{"formula": "MgInGaO4", "sg": "Imma, #74", "xc": "DFT (r2SCAN)", "shear modulus of elasticity [GPa]": 66, "Young's modulus of elasticity [GPa]": 175}
{"formula": "Pd5In2Al", "sg": "Pbam", "xc": "DFT (r2SCAN)", "shear modulus of elasticity [GPa]": 44, "Young's modulus of elasticity [GPa]": 121.4}
{"formula": "BaNi8As4", "sg": "I4/m", "xc": "DFT (r2SCAN)", "shear modulus of elasticity [GPa]": 54, "Young's modulus of elasticity [GPa]": 142}
{"formula": "Ti3Mo3B4", "sg": "Amm2", "xc": "DFT (r2SCAN)", "shear modulus of elasticity [GPa]": 193, "Young's modulus of elasticity [GPa]": 462}
{"formula": "LaB4", "sg": "P4/mbm", "xc": "DFT (r2SCAN)", "shear modulus of elasticity [GPa]": 161, "Young's modulus of elasticity [GPa]": 368}
{"formula": "AlGeP", "sg": "P3m1, #156", "xc": "DFT (r2SCAN)", "shear modulus of elasticity [GPa]": 53, "Young's modulus of elasticity [GPa]": 130}
{"formula": "ordered Hf0.75Zr0.25C", "sg": "Pm-3m, #221", "xc": "DFT (r2SCAN)", "shear modulus of elasticity [GPa]": 189, "Young's modulus of elasticity [GPa]": 449}
{"formula": "Y3RhGe2", "sg": "Pnma, #62", "xc": "DFT (r2SCAN)", "shear modulus of elasticity [GPa]": 40, "Young's modulus of elasticity [GPa]": 103}
{"formula": "HfPd7As2", "sg": "I4/mmm, #139", "xc": "r2SCAN+rVV10", "shear modulus of elasticity [GPa]": 45, "Young's modulus of elasticity [GPa]": 123}
{"formula": "PbZnF6", "sg": "R-3", "xc": "DFT (r2SCAN)", "shear modulus of elasticity [GPa]": 23, "Young's modulus of elasticity [GPa]": 54}
{"formula": "Ta5Mo11", "sg": "Pm, #6", "xc": "DFT (r2SCAN)", "shear modulus of elasticity [GPa]": 109, "Young's modulus of elasticity [GPa]": 285}
{"formula": "CaAg2S2", "sg": "P-3m1, #164", "xc": "DFT (r2SCAN)", "shear modulus of elasticity [GPa]": 29, "Young's modulus of elasticity [GPa]": 76}
{"formula": "Fe3B2", "sg": "P4/mbm", "case": "no spin", "xc": "DFT (r2SCAN)", "shear modulus of elasticity [GPa]": 137, "Young's modulus of elasticity [GPa]": 361}
{"formula": "Zr3Ni4Sb4", "sg": "I-42m, #121", "xc": "DFT (r2SCAN)", "shear modulus of elasticity [GPa]": 69, "Young's modulus of elasticity [GPa]": 172}
{"formula": "Y2PbTe", "sg": "R-3m, #166", "xc": "r2SCAN+rVV10", "shear modulus of elasticity [GPa]": 34, "Young's modulus of elasticity [GPa]": 86}
{"formula": "Mn3Al10", "sg": "P6_3/mmc, #194", "xc": "DFT (r2SCAN)", "shear modulus of elasticity [GPa]": 70, "Young's modulus of elasticity [GPa]": 171}
{"formula": "hexagonal zirconium monophosphide", "sg": "P6_3/mmc, #194", "xc": "DFT (r2SCAN)", "shear modulus of elasticity [GPa]": 86, "Young's modulus of elasticity [GPa]": 214}
{"formula": "RuTaO4", "sg": "Cmmm", "xc": "DFT (r2SCAN)", "shear modulus of elasticity [GPa]": 84, "Young's modulus of elasticity [GPa]": 226}
{"formula": "magnesium germanium nitride", "sg": "I-42d, #122", "xc": "DFT (r2SCAN)", "shear modulus of elasticity [GPa]": 87, "Young's modulus of elasticity [GPa]": 222}
{"formula": "Cu2FeO2(BO3)", "sg": "P21/c", "xc": "r2SCAN+U", "shear modulus of elasticity [GPa]": 56, "Young's modulus of elasticity [GPa]": 149}
{"formula": "Na6Be8O11", "sg": "P-1", "xc": "DFT (r2SCAN)", "shear modulus of elasticity [GPa]": 39, "Young's modulus of elasticity [GPa]": 99}
{"formula": "Pd3S8", "sg": "P-1", "xc": "DFT (r2SCAN)", "shear modulus of elasticity [GPa]": 22, "Young's modulus of elasticity [GPa]": 57}
{"formula": "CaTaN2", "sg": "R-3m", "xc": "DFT (r2SCAN)", "shear modulus of elasticity [GPa]": 158, "Young's modulus of elasticity [GPa]": 380}
{"formula": "FeCo5Ga4", "sg": "R-3m, #166", "xc": "DFT (r2SCAN)", "shear modulus of elasticity [GPa]": 96, "Young's modulus of elasticity [GPa]": 245}
{"formula": "vanadium(V) oxide", "sg": "C2/m, #12", "xc": "r2SCAN+rVV10", "shear modulus of elasticity [GPa]": 40, "Young's modulus of elasticity [GPa]": 102}
{"formula": "Y2Ga2SnGe2O12", "sg": "P-1", "case": "no spin", "xc": "r2SCAN+U+rVV10", "shear modulus of elasticity [GPa]": 51.2, "Young's modulus of elasticity [GPa]": 133}
{"formula": "stibioclaudetite (SbAsO3)", "sg": "P2_1/c, #14", "xc": "r2SCAN+rVV10", "shear modulus of elasticity [GPa]": 19, "Young's modulus of elasticity [GPa]": 45}
{"formula": "LaBi2O4Br", "sg": "P2_1/c, #14", "xc": "DFT (r2SCAN)", "shear modulus of elasticity [GPa]": 28, "Young's modulus of elasticity [GPa]": 72}
{"formula": "V3GaN", "sg": "Cmcm, #63", "xc": "DFT (r2SCAN)", "shear modulus of elasticity [GPa]": 95, "Young's modulus of elasticity [GPa]": 236}
{"formula": "Cd2ZnTe3", "sg": "Cc, #9", "xc": "r2SCAN+rVV10", "shear modulus of elasticity [GPa]": 17, "Young's modulus of elasticity [GPa]": 45}
{"formula": "YZr2N", "sg": "Cmmm", "xc": "DFT (r2SCAN)", "shear modulus of elasticity [GPa]": 61, "Young's modulus of elasticity [GPa]": 151}
{"formula": "FeCo3Ge", "sg": "R-3m, #166", "xc": "DFT (r2SCAN)", "shear modulus of elasticity [GPa]": 97, "Young's modulus of elasticity [GPa]": 252}